Simulation summary

## reaction Ru(PhEt)(chd)* → Ru(chd)* + PhEt* on Ru(0001) precovered with 0.6 PhEt per nm², 1.59 nm² cell, PhEt: ethylbenzene, chd: 1,3-cyclohexadiene
harmonic transition-state theory on rev-vdW-DF2 results
remark: this method missed its lab check on clean surfaces' barriers; DFT didn't follow the whole path; may be too fast, as any rise to the separated fragments isn't counted
log10 k_fwd (s⁻¹) at 200 °C: 2.7
log10 k_fwd (s⁻¹) at 300 °C: 4.4
log10 k_fwd (s⁻¹) at 400 °C: 5.6

## the reaction MoO2I2* → MoOI2* + O* on Mo(321)
harmonic transition-state theory on rev-vdW-DF2 results
remark: this method missed its lab check on barriers; it probably has a faster way to split; further bonds break past the saddle
log10 k_fwd (s⁻¹) at 200 °C: 10.5
log10 k_fwd (s⁻¹) at 300 °C: 10.8
log10 k_fwd (s⁻¹) at 400 °C: 11.1
log10 of the reaction probability per gas-surface collision at 300 °C: 0.0

## reaction RhCp(CO)2* + H* → Rh(CO)2* + CpH* on Rh(211)
harmonic transition-state theory on r²SCAN+rVV10//rev-vdW-DF2 results
remark: the same calculation in rev-vdW-DF2 missed its lab check on barriers; a bond is so stretched that an adsorbate may be little more than its pieces; the saddle is only one stage's, and another may be higher; DFT didn't follow the whole path; the slab's lower magnetic state isn't used
log10 of the site-normalized forward rate constant in s⁻¹ at unit coverages, 200 °C: 2.9
log10 of the site-normalized forward rate constant in s⁻¹ at unit coverages, 300 °C: 4.6
log10 of the site-normalized forward rate constant in s⁻¹ at unit coverages, 400 °C: 5.9